DFT results

Within HSE06 ΔSCF on r²SCAN geometries, an O atom (neighbours Ga at 1.84 Å (which has 4 O), Ga at 1.86 Å (4 O), Zn at 1.99 Å (4 O)) in amorphous ternary oxide containing gallium and zinc in a mole ratio of 5 to 1 (sample 4, generated by quenching, no defect introduced) (remark: not checked against measurements; a learned potential made the glass) is found to have an O 1s core-level binding energy shift relative to the O average in the defect-free film of 0.25 eV.

The O–Hf complex (O(i)–Hf(Y)) in cubic yttrium sesquioxide (charge -1, on the Y site with 6 O at 2.25 to 2.33 Å, atom: O with 1 Hf at 2.06 Å, 3 Y at 2.26 to 2.29 Å and 4 O at 2.50 to 2.66 Å, part of the defect) was studied in HSE06 ΔSCF on r²SCAN geometries (remark: such values missed their lab check), where its binding-energy shift of the O 1s photoemission peak from its position in the defect-free material equals -0.76 eV.

Within HSE06 ΔSCF on HSE06+D3(BJ) geometries, an O atom (bonded to 2 Hf at 1.92 to 1.96 Å with an angle of 137°; 4.7 Å from the defect's centre; 6.5 Å into the amorphous HfO2 from the other interface) at an O vacancy (charge 0; 5.1 Å into the amorphous HfO2 from the interface) in a stack of amorphous HfO2 film on a monolayer of MoS2 (remark: atoms' shifts narrowly missed their lab check; one small model of the interface) is found to have an O 1s binding energy shift relative to the average inside the defect-free amorphous HfO2 of -0.55 eV.

Within r²SCAN ΔSCF, an O atom (neighbours Ga at 1.88 Å (which has 4 O), In at 2.16 Å (5 O), In at 2.19 Å (3 O), In at 2.40 Å (6 O); 2.51 Å from the defect) at an O vacancy holding two H (charge 0; as two H on metals; the missing O was bonded to 2 In and 1 Ga; nearest metals In at 1.8 Å, Ga at 2.0 Å, In at 2.9 Å, Zn at 3.1 Å and In at 3.3 Å) in amorphous In-Ga-Zn-O (In:Ga:Zn = 3:1:1) (remark: not checked against measurements; a learned potential made the glass; includes a lasting rearrangement of the glass) is found to have an O 1s core-level binding energy shift relative to the O average in the defect-free film of 0.76 eV.

An O atom (neighbours In at 2.09 Å (which has 5 O), In at 2.10 Å (5 O), In at 2.13 Å (5 O), In at 2.26 Å (5 O); 2.72 Å from the defect) at an O vacancy (charge 0; the missing O was bonded to 3 In and 2 Zn; nearest metals In at 1.5 Å, In at 2.3 Å, In at 2.4 Å, Zn at 2.4 Å and Zn at 2.5 Å) in amorphous In-Ga-Zn oxide (In:Ga:Zn = 4:1:1) was studied in HSE06 ΔSCF on r²SCAN geometries (remark: not checked against measurements; a learned potential made the glass), where its O 1s core-level binding energy shift relative to the O average in the defect-free film equals 0.58 eV.

Within r²SCAN ΔSCF, an O atom (neighbours Ga at 1.84 Å (which has 4 O), In at 2.12 Å (3 O), Zn at 2.13 Å (4 O), In at 2.21 Å (6 O); 3.18 Å from the defect) at an O vacancy holding one H (charge -1; as H on metal; the missing O was bonded to 3 In; nearest metals In at 1.7 Å, In at 1.7 Å, In at 2.2 Å, Zn at 3.1 Å and Zn at 3.3 Å) in amorphous InGaZnO4 of low density (4.75 g/cm³) (remark: not checked against measurements; a learned potential made the glass; it may ionize in a larger cell; metals trap two of the electrons, and in HSE06 such forms are almost never as stable as charge +1; without the cell's charged background, about 0.2 eV higher per unit of positive charge) is found to have an O 1s core-level binding energy shift relative to the O average in the defect-free film of -0.53 eV.

An added O atom (bonded to 6 Ti at 2.18 to 2.21 Å; 4.2 Å into the electrode from the electrode's outer plane) at O on N's site (4.2 Å into the electrode from the electrode's outer plane) in a stack of m-HfO2(010) with TiN(001) top and bottom electrodes was studied in PBEsol ΔSCF on r²SCAN geometries (remark: atoms' shifts narrowly missed their lab check; one small model of the interface; the stack has a lower, rebuilt form; the shift's zero is unsure by a few tenths of an eV; includes this model's interface dipole), where its O 1s BE shift (zero at the mean line of defect-free monoclinic HfO2(010), 3–5.5 Å from the metal) equals 0.07 eV, its O 1s binding energy shift due to initial-state effects, taking as reference the mean line 3 to 5.5 Å from the metal in the defect-free monoclinic HfO2(010) film equals 0.85 eV and its final-state part of the O 1s CLS vs. the mean line in pristine m-HfO2(010) at 3–5.5 Å from the metal equals -0.78 eV.

Within LAK ΔSCF on r²SCAN geometries, an O atom (neighbours Ga at 1.85 Å (which has 5 O), Ga at 2.00 Å (6 O), In at 2.13 Å (6 O); 2.84 Å from the defect) at interstitial H (charge -1; as H on metal; nearest metals Ga at 1.5 Å, Ga at 2.6 Å, Ga at 2.6 Å, In at 2.9 Å and Zn at 3.2 Å) in amorphous In-Ga-Zn-O (In:Ga:Zn = 1:4:1) (remark: not checked against measurements; a learned potential made the glass; usually not the lowest form at this charge; includes a lasting rearrangement of the glass; without the cell's charged background, about 0.2 eV higher per unit of positive charge) is found to have an O 1s core-level binding energy shift relative to the O average in the defect-free film of -0.42 eV.

Within HSE06 ΔSCF on r²SCAN geometries, the vacancy–Hf complex (V(La)–Hf(La)) in A-type lanthanum sesquioxide (charge 0, on the O site with 4 La at 2.37 to 2.45 Å, atom: O with 3 La at 2.28 to 2.32 Å, 2.5 Å from the defect) (remark: such values missed their lab check) is found to have an O 1s BE shift referenced to the same crystallographic site in the pristine host of -0.47 eV and an O 1s BE shift referenced to the mean over O sites in the pristine host of -0.34 eV.

An O atom (in C5CrO5; bonded to C) of the adsorbed product of the step Cr(CO)6 → Cr(CO)5* + CO on α-cristobalite SiO2 (101) with silanol number αOH = 4.9 nm⁻² (single silanols) (adsorbate coverage of 0.61 per nm²) was studied in HSE06 ΔSCF on r²SCAN+rVV10 geometries (remark: not checked against measurements; the product may have lower forms), where its EB(O 1s) − EB(O 1s, O bonded to C in Cr(CO)6 gas) equals -1.67 eV.

Within PBEsol ΔSCF on HSE06 geometries, an O atom (bonded to 1 H at 0.97 Å, 1 Ga at 2.08 Å, 1 Zn at 2.23 Å and 1 In at 2.26 Å; bonded to the added H; 0.9 Å into the amorphous InGaZnO4 from the interface) at an O vacancy with added H and F (charge +2; 0.6 Å into the amorphous InGaZnO4 from the interface) in a stack of a-Al2O3/a-InGaZnO4 stack (remark: atoms' shifts narrowly missed their lab check; one small model of the interface; includes a wider rearrangement of the stack; an unsure alignment) is found to have an O 1s binding energy shift relative to the average inside the defect-free amorphous InGaZnO4 of 1.72 eV, an initial-state O 1s CLS vs. the mean line of the defect-free a-InGaZnO4 interior of 0.96 eV and an O 1s binding energy shift arising from final-state effects, relative to the average line inside the amorphous InGaZnO4 in the absence of the defect of 0.76 eV.

Within HSE06 ΔSCF on r²SCAN geometries, the W–Al complex (W(Hf)–Al(Zr)) in ordered Hf0.5Zr0.5O2 (Pc) (polar orthorhombic phase, Hf and Zr in alternate (001) planes, charge +1, atom: O with 1 W at 1.88 Å, 1 Zr at 2.11 Å and 1 Hf at 2.24 Å, 1.9 Å from the defect) (remark: such values missed their lab check) is found to have an O 1s BE shift referenced to the same crystallographic site in the pristine host of 0.44 eV and an O 1s BE shift referenced to the mean over O sites in the pristine host of 0.67 eV.